Computed values

Within r²SCAN, stannite copper cadmium germanium selenide (space group I-42m, no. 121) (+2.4% uniaxial strain along [110], other dimensions held) is found to have an average nearest-neighbor distance ⟨dNN⟩ of 2.455 Å, a shortest Cu nearest-neighbour distance of 2.426 Å and a distance from Cu to its farthest first-shell neighbor of 2.439 Å.